DFT results

Calculations on an O atom (bonded to 2 In and 2 Zn at 1.97 to 2.25 Å) (the lower in coupling of 2 such) in a-InZnO (In:Zn = 1:2) (no defects, quench #4) with HSE06 on r²SCAN geometries (remark: such values missed their lab check; a learned potential made the glass) yield a quadrupole coupling C_Q of ¹⁷O of -3.49 MHz. With HSE06 on r²SCAN geometries, we obtain for an O atom (bonded to 2 In and 2 Ga; 2.52 Å from the defect) at an O vacancy (charge +2; the missing O was bonded to 2 In and 1 Ga; nearest metals Ga at 2.1 Å, In at 2.4 Å, In at 2.4 Å, In at 3.5 Å and Ga at 3.7 Å) in amorphous In-Ga-Zn-O (In:Ga:Zn = 3:2:1) (remark: such values missed their lab check; a learned potential made the glass; the sign means little, as η is near 1) a quadrupole coupling C_Q of ¹⁷O of 2.39 MHz. Calculations on an O atom (bonded to 2 Ga and 1 Zn; 3.58 Å from the defect) at interstitial H (charge +1; as a hydroxyl; nearest metals Ga at 2.4 Å, Ga at 2.4 Å, Ga at 2.8 Å, Zn at 2.9 Å and Ga at 3.0 Å) in a-GaZnO (Ga:Zn = 5:1) with HSE06 on r²SCAN geometries (remark: such values missed their lab check; a learned potential made the glass) yield a quadrupole coupling C_Q of ¹⁷O of 4.28 MHz. Calculations on an O atom (bonded to 1 In, 2 Ga and 1 Zn; 3.60 Å from the defect) at an O vacancy (charge 0; the missing O was bonded to 1 In and 2 Zn; nearest metals Zn at 1.6 Å, In at 1.6 Å, Zn at 1.9 Å, Ga at 3.4 Å and Ga at 3.6 Å) in amorphous In-Ga-Zn-O (In:Ga:Zn = 1:2:1) with HSE06 on r²SCAN geometries (remark: such values missed their lab check; a learned potential made the glass; the sign means little, as η is near 1) yield a quadrupole coupling C_Q of ¹⁷O of -2.66 MHz. Calculations on an O atom (bonded to 1 In and 3 Zn at 1.97 to 2.18 Å) (the higher in coupling of 2 such) in a-InZnO (In:Zn = 1:5) (no defects, quench #3) with HSE06 on r²SCAN geometries (remark: such values missed their lab check; a learned potential made the glass) yield a quadrupole coupling C_Q of ¹⁷O of 1.63 MHz. Calculations on an O atom (of a hydroxyl; neighbours Ga at 1.88 Å (which has 5 O), Zn at 2.12 Å (4 O); H at 0.970 Å; 0.97 Å from the defect) at interstitial H (charge +1; as a hydroxyl; nearest metals Ga at 2.4 Å, Zn at 2.7 Å, Ga at 2.8 Å, Zn at 2.8 Å and Ga at 3.4 Å) in a-GaZnO (Ga:Zn = 1:1) with HSE06 on r²SCAN geometries (remark: such values missed their lab check; a learned potential made the glass; the sign means little, as η is near 1) yield a quadrupole coupling C_Q of ¹⁷O of 6.98 MHz and a field-gradient asymmetry η of 0.95. Calculations on an O atom (bonded to 1 In and 2 Ga; 3.65 Å from the defect) at interstitial H (charge -1; as H on metal; nearest metals Ga at 1.5 Å, In at 2.2 Å, Ga at 2.7 Å, Ga at 3.1 Å and Ga at 3.2 Å) in a-InGaO (In:Ga = 1:5) with LAK on r²SCAN geometries (remark: such values missed their lab check; a learned potential made the glass; usually not the lowest form at this charge) yield a quadrupole coupling C_Q of ¹⁷O of 4.92 MHz. With LAK on r²SCAN geometries, we obtain for an O atom (bonded to 3 Ga; 3.25 Å from the defect) at an O vacancy with one H 2.0 Å away (charge -1; as H on metal; the missing O was bonded to 1 In and 2 Ga; the metals nearest to the vacant site are Ga at 1.5 Å, In at 1.6 Å, Ga at 2.3 Å, Ga at 3.3 Å and Zn at 3.6 Å) in amorphous In-Ga-Zn-O (In:Ga:Zn = 1:4:1) (remark: such values missed their lab check; a learned potential made the glass; metals trap two of the electrons, and in HSE06 such forms are almost never as stable as charge +1) a quadrupole coupling C_Q of ¹⁷O of 3.97 MHz. With LAK on r²SCAN geometries, we obtain for an O atom (bonded to 3 In; 3.20 Å from the defect) at interstitial H (charge -1; as H on metal; nearest metals In at 1.8 Å, In at 2.0 Å, In at 3.0 Å, In at 3.4 Å and Ga at 3.5 Å) in a-InGaO (In:Ga = 2:1) (remark: such values missed their lab check; a learned potential made the glass; usually not the lowest form at this charge; includes a lasting rearrangement of the glass) a quadrupole coupling C_Q of ¹⁷O of 4.68 MHz. Calculations on an O atom (bonded to 2 Ga; to 3 Ga without the defect; 1.52 Å from the defect) at interstitial H (charge +1; as a hydroxyl; nearest metals Ga at 2.3 Å, Ga at 2.3 Å, Ga at 2.5 Å, Ga at 2.5 Å and Ga at 3.1 Å) in amorphous Ga2O3 with r2SCAN (remark: such values missed their lab check; a learned potential made the glass) yield a quadrupole coupling C_Q of ¹⁷O of -5.38 MHz and a field-gradient asymmetry η of 0.29. Calculations on an O atom (bonded to 1 In, 1 Ga and 2 Zn; 2.98 Å from the defect) at an O vacancy holding two H (charge 0; as two H on metals; the missing O was bonded to 3 In and 1 Zn; nearest metals In at 2.0 Å, In at 2.1 Å, Zn at 2.5 Å, In at 2.6 Å and Zn at 3.2 Å) in amorphous In-Ga-Zn-O (In:Ga:Zn = 2:1:3) with r2SCAN (remark: such values missed their lab check; a learned potential made the glass) yield a quadrupole coupling C_Q of ¹⁷O of 3.57 MHz and a field-gradient asymmetry η of 0.65. Calculations on an O atom (bonded to 1 In and 2 Ga; to 1 In and 2 Zn without the defect; 2.78 Å from the defect) at interstitial H (charge -1; as H on metal; nearest metals Zn at 1.6 Å, Zn at 1.8 Å, In at 2.6 Å, Ga at 3.1 Å and Ga at 3.4 Å) in amorphous In-Ga-Zn-O (In:Ga:Zn = 2:3:1) with HSE06 on r²SCAN geometries (remark: such values missed their lab check; a learned potential made the glass; usually not the lowest form at this charge; includes a lasting rearrangement of the glass) yield a quadrupole coupling C_Q of ¹⁷O of 6.22 MHz. With r2SCAN, we obtain for an O atom (bonded to 2 Ga and 1 Zn at 1.83 to 2.03 Å) in amorphous In-Ga-Zn-O (In:Ga:Zn = 1:3:2) (no defects, quench #6) (remark: such values missed their lab check; a learned potential made the glass) a quadrupole coupling C_Q of ¹⁷O of 5.41 MHz and a field-gradient asymmetry η of 0.23. With HSE06 on r²SCAN geometries, we obtain for an O atom (bonded to 4 In at 2.09 to 2.15 Å) in amorphous In-Ga-Zn-O (In:Ga:Zn = 4:1:1) (no defects, quench #7) (remark: such values missed their lab check; a learned potential made the glass) a quadrupole coupling C_Q of ¹⁷O of 1.71 MHz. With r2SCAN, we obtain for an O atom (bonded to 5 Zn; 2.73 Å from the defect) at an O vacancy with one H 2.5 Å away (charge -1; as H on metal; the missing O was bonded to 1 In and 3 Zn; the metals nearest to the vacant site are Zn at 1.5 Å, Zn at 1.7 Å, In at 2.1 Å, Zn at 2.1 Å and Zn at 3.1 Å) in a-InZnO (In:Zn = 1:3) (remark: such values missed their lab check; a learned potential made the glass; it may ionize in a larger cell; metals trap two of the electrons, and in HSE06 such forms are almost never as stable as charge +1) a quadrupole coupling C_Q of ¹⁷O of 1.72 MHz and a field-gradient asymmetry η of 0.20. With HSE06 on r²SCAN geometries, we obtain for an O atom (bonded to 2 In and 2 Ga at 1.88 to 2.31 Å) in a-InGaO (In:Ga = 1:2) (no defects, quench #3) (remark: such values missed their lab check; a learned potential made the glass) a quadrupole coupling C_Q of ¹⁷O of 2.95 MHz.